Crystal; Space group; Method; Remark; Energy of mixing from AgAlTe2 and AgGaTe2 in the Pmn21 structure [meV/atom]
Ag2AlGaTe4; Pc; DFT-LDA; doubtful: it includes the strain energy of another functional's geometry; -0.061